First-principles data

rhombohedral BiY6O12 (space group No. 148), -3% (11-20) biaxial strain
functional: HSE06 hybrid DFT
calculated Eg: 0.00 eV

WMnMoAl (space group F-43m)
functional: DFT (PBEsol)
θD from the mean sound velocity: 402.8 K

hexagonal CoAuO2 (space group No. 194)
functional: r2SCAN meta-GGA
lowest zone-centre optic mode frequency (negative when imaginary): 58.12 cm⁻¹

orthorhombic Sn2CuAu2Co (space group No. 71), +1.5% axial strain along [100] at fixed cross-section
functional: DFT (PBEsol)
remark: not the ground state
near-Fermi-level density of states (DOS, window half-width ≈ 0.2 eV): 0.659 states/eV per atom
DOS spin polarization near EF: -36.31 %
highest spin magnetic moment among all atomic sites: 0.964 Bohr magnetons
E(ε) − E(0): 1.864 meV per atom
stress along the uniaxial loading direction (positive for tension): 2.179 GPa

tetragonal Cu3Ta (space group No. 123), lattice fixed to that of FeCu3
functional: HSE06 hybrid DFT
calculated Eg: 0.00 eV

monoclinic Cd2Cs2SPo2 (space group No. 12), +2% [001] uniaxial strain
functional: mBEEF
calculated Eg: 1.36 eV

NbCoMo4 (space group Cmm2), +2.4% biaxial strain in the (001) plane
functional: HISS
near-Fermi-level density of states (DOS, window half-width ≈ 0.2 eV): 0.427 states/eV per atom
E(ε) − E(0): 20.54 meV per atom
mean in-plane stress (negative in compression): 9.034 GPa

rhombohedral W5Nb2 (space group No. 166), +1% (0001) biaxial strain
functional: HSE12s
near-Fermi-level density of states (DOS, window half-width ≈ 0.2 eV): 0.358 states/eV per atom
E(ε) − E(0): 3.675 meV per atom